Simulation summary

Ag3TaS4 (Pnma) was studied in r²SCAN+rVV10, where its net moment equals 0.00 μB/atom.
Mg2In2S5 (P-3m1) was studied in optB86b-vdW, where its net moment equals 0.00 μB/atom.
Zn(OH)2·H2O (P1) was studied in r2SCAN (remark: without LO-TO splitting), where its top optical phonon equals 3688 cm-1.
NaTa3Ir3CuSnGeSb2 (R3m) was studied in HSE06, where its calculated band gap equals 0.00 eV.
Li2MgSnGeTe4 (R3m) was studied in HSEsol, where its calculated least direct gap equals 1.05 eV, its calculated band gap with spin-orbit coupling equals 0.92 eV, its density equals 5.31 g/cm³ and its energy above competing phases equals 54 meV/atom.
Within r2SCAN, Y6IrO12 (R-3) is found to have a shear modulus of 72 GPa and a Young's modulus of 186 GPa.
Cu2SnBi6 (R-3m) was studied in r²SCAN+rVV10, where its energy of formation equals 0.10 eV/atom.
LiSrB2 (I4/mmm) was studied in r²SCAN+rVV10, where its volume equals 17.3 Å³/atom.
Within r2SCAN, the (111) Hf2SiN4 surface (Fd-3m) (remark: perhaps lowered by a distortion) is found to have a surface energy of 1.59 J/m2.
Within HSE06, BeMoO4 (F-43m) is found to have an energy of formation of -2.25 eV/atom.
Within r²SCAN+rVV10, Bi2Nb3Te5 (R3m) is found to have a bulk modulus of 97 GPa.
Within r2SCAN, the (110) Dy2LuPbB surface (P4/mmm) is found to have a surface energy of 1.31 J/m2.
HfP2O7 (P212121) was studied in r2SCAN (remark: without LO-TO splitting), where its top optical phonon equals 1292 cm-1.
Within r2SCAN, Sn6Ge (P42/ncm) is found to have a bulk modulus of 42 GPa.
Pt4Ge3As2Te3 (R3) was studied in r²SCAN+rVV10, where its bulk modulus equals 133 GPa.
Within HSE06, MnCN2 (R-3m) (temperature: 300) is found to have a share of the heat-carrying phonons' scattering that is by four-phonon collisions at 300 K by the Boltzmann equation in HSE06 of 23.0 % and a free path beyond which half of the heat is carried at 300 K by the Boltzmann equation in HSE06 of 12.1 nm.
Within HSE06, Cu2ZnSnSe2S2 (Fmm2) is found to have an energy of formation of -0.55 eV/atom.
Within r2SCAN, ZnSiS3 (P42/mnm) is found to have a net moment of 0.00 μB/atom.
Within r2SCAN, titanite-type CaSi2O5 (C2/c) (temperature: 600) is found to have a lattice thermal conductivity in its best direction at 600 K by the Boltzmann equation in r2SCAN of 6.73 W/(m K), a mean lattice thermal conductivity with one isotope of each element at 600 K by the Boltzmann equation in r2SCAN of 5.74 W/(m K), a share of the heat-carrying phonons' scattering that is by four-phonon collisions at 600 K by the Boltzmann equation in r2SCAN of 8.0 %, a free path beyond which half of the heat is carried at 600 K by the Boltzmann equation in r2SCAN of 10.9 nm, a lattice thermal conductivity along a at 600 K by the Boltzmann equation in r2SCAN of 6.24 W/(m K) and a lattice thermal conductivity along b at 600 K by the Boltzmann equation in r2SCAN of 5.39 W/(m K).
Sr3TiV2O9 (P-3m1) was studied in r2SCAN, where its shear modulus equals 119 GPa and its Young's modulus equals 296 GPa.
Within r2SCAN, Cu2In3Sn (Pn-3m) is found to have a net moment of 0.00 μB/atom.
When Bi2O3 (phase not stated) is measured, the band gap is 2.8 eV (300 K, direct). HP-Bi2O3 was studied in r²SCANh, where its calculated band gap equals 2.76 eV.
CsCuTe2SeS (P212121) was studied in r2SCAN, where its volume equals 33.0 Å³/atom.
Cs2CuSbSe4 (Fddd) was studied in HSE06, where its calculated band gap equals 1.60 eV.
LiCu2Si (Fm-3m) was studied in r2SCAN, where its energy of formation equals -0.21 eV/atom.
Within r2SCAN, In4S3 (C2/m) is found to have a density of 4.72 g/cm³, an energy above competing phases of 33 meV/atom and a cohesive energy of 3.21 eV/atom.
Within PBEsol, Sc3ZrH4S2 (P3m1) is found to have a shear modulus of 57 GPa and a Young's modulus of 148 GPa.
CsSbTe4 (P-1) was studied in HSE06, where its calculated least direct gap equals 1.00 eV and its calculated band gap with spin-orbit coupling equals 0.91 eV.
Within Boltzmann equation in PET-MAD, on a structure that the potential relaxed and DFT didn't, with As's mass set to 121.8, Cd2AsI (I-42d) (temperature: 300, mass of: As, mass: 121.8) is found to have a mean width of the phonons, as a share of their frequency, at 300 K by the Boltzmann equation in a learned potential, with one element's mass changed of 8.66 %.
hexagonal ReB2 (spin-orbit: if heavy) was studied in the Boltzmann equation for a metal (r²SCAN, scaled by Ziman's formula, with PBEsol's spin-orbit correction), where its phonon-limited resistivity at 77 K by Ziman's formula in r2SCAN, with any correction for spin-orbit coupling equals 0.51 μΩ cm.
Pb3Rh2Se3 (R-3) was studied in r²SCAN+rVV10, where its volume equals 24.3 Å³/atom.
Co2Pt6BeSi3 (F-43m) was studied in r2SCAN, where its density equals 13.45 g/cm³, its energy above competing phases equals 65 meV/atom, its cohesive energy equals 5.70 eV/atom and its states at Fermi level equals 0.28 per eV per atom.